{"formula": "LiAuH2", "sg": "R-3m", "case": "(11-20) surface, 11.0 Å film", "xc": "rSCAN", "ionisation energy [eV]": 5.1}
{"formula": "HfMoAs", "sg": "P31m", "case": "Ge substituting for As (9-fold site), 1 in 9", "xc": "PET-MAD-S 1.6 (machine-learned potential)", "ΔE_sub [eV]": 0.5}
{"formula": "YTaN2O(010) surface", "sg": "Pmc21, orthorhombic", "case": "10.9 Å film", "xc": "r2SCAN", "surface energy γ [J m⁻²]": 1.2}
{"formula": "SiO2", "sg": "P1", "case": "neutral C interstitial, 24-atom cell", "xc": "TASK", "remark": "doubtful", "computed largest gap near EF [eV]": 3.425, "measured": "undoped SiO2 (α-quartz, P3121): band gap = 8.9 eV"}
{"formula": "BaFe2P2O8", "sg": "R-3", "case": "Sn substituting for P, 25% Sn", "xc": "r2SCAN", "net spin magnetic moment per cell [μB]": 17, "maximum local spin moment [μB]": 3.781}
{"formula": "L12 PtNi3", "sg": "Pm-3m, cubic", "xc": "PBEsol+DMFT", "maximum long-time d-shell magnetic moment in the paramagnetic phase [μB]": 0.318, "largest instantaneous d-shell magnetic moment [μB]": 1.056}
{"formula": "Hf5Zr2N2", "sg": "C2/m", "xc": "vdW-DF2", "density of electronic states g(E) within roughly 0.4 eV on either side of the Fermi level [states/eV per atom]": 0.874}
{"formula": "MnPd14Ag", "sg": "P4/mmm, tetragonal", "xc": "r2SCAN", "lattice parameter along the a axis [Å]": 5.536, "unit cell dimension c [Å]": 7.859}
{"formula": "Ta3Mo2", "sg": "R-3m, rhombohedral", "xc": "HSE03", "density of electronic states g(E) within roughly 0.4 eV on either side of the Fermi level [states/eV per atom]": 0.664}
{"formula": "Sc9ZrAl2", "sg": "P4/mmm", "case": "Ga substituting for Al, 1 in 4", "xc": "PBEsol", "density of electronic states g(E) within roughly 0.4 eV on either side of the Fermi level [states/eV per atom]": 1.288}
{"formula": "Nb6WIr", "sg": "Amm2, orthorhombic", "case": "H_i[0] defect, 32-atom cell", "xc": "HSE06", "density of electronic states g(E) within roughly 0.4 eV on either side of the Fermi level [states/eV per atom]": 0.524}
{"formula": "Sc5Co2As", "sg": "Fmmm, orthorhombic", "case": "Vac_Sc[0] defect (9-fold site), 32-atom cell", "xc": "r2SCAN", "average outward breathing displacement of the defect's nearest neighbours [Å]": -0.085, "maximum change in position of a host atom [Å]": 0.690}